First-principles data

r2SCAN run on Hg4Zr3Sc2B8 (space group R-3m) finished: volume = 13.8 Å³/atom
r2SCAN run on Mn5Co8Ir2Si5 (space group I4/m) finished: maximum local moment m_max = 3.23 μB, saturation magnetization = 1.27 T, unsigned degree of spin polarisation at E_F = 100 %, energy of the lowest non-ferromagnetic order relative to the ferromagnetic state = 103 meV per magnetic atom
HSE06 run on NbAgO4 (space group P-1) finished: calculated smallest direct gap = 1.91 eV
r2SCAN run on La2BaSb2 (space group P4/mbm) finished: formation enthalpy = -1.17 eV atom⁻¹